Calculated properties

Compound & System & Functional & Remark & net energy change of the relaxed slab plus any departed species at rest, relative to the pristine slab and the free projectile [eV] \\
\hline
bare Mo(110) slab & one impact of a neutral 75 eV Ar atom, perpendicular impact, aimed 0.87 Å laterally from a surface Mo atom at the very top and 0.84 Å from a deeper Mo atom 2.1 Å beneath the top, 0 K slab & r²SCAN+rVV10 on r²SCAN geometries & not checked against measurements; not converged with the k-mesh; one trajectory, not a mean & 8.58 \\
H-passivated 2×1 Si(100) surface with each dimer atom capped by a single H & one impact of a neutral 25 eV Ar atom, normal incidence, impact parameter 0.35 Å to H (1.4 Å above the top) and 0.28 Å to Si (at the top), slab at 0 K & PBEsol on r²SCAN geometries & not checked against measurements; not converged with the k-mesh; one trajectory, not a mean & 6.77 \\